Formula & Case & Functional & Bader partial charge on the calcium atom [e] & Outward relaxation of the Ca atom [Å] & Smallest bond length linking the calcium atom to the surface [Å] & Number of bonds still linking the Ca atom to the surface \\
\hline
CaF2(111) & top Ca atom (originally bonded to 7 F) carrying 1 Cl (the surface has 1 F fewer), 1.52 nm² cell & r2SCAN+rVV10 & 1.68 & 0.01 & 2.31 & 6 \\